Calculated properties

formula & case & theory & remark & quadrupole coupling C_Q of ¹⁷O [MHz] \\
\hline
amorphous InGaZnO₄ & O atom (bonded to 3 In and 1 Zn; 3.21 Å from the defect) at an O vacancy (charge 0; the missing O was bonded to 2 In, 1 Ga and 1 Zn; nearest metals In at 2.0 Å, In at 2.1 Å, Ga at 2.4 Å, Zn at 2.4 Å and In at 3.2 Å) & HSE06 on r2SCAN geometries & such values missed their lab check; a learned potential made the glass & 1.42 \\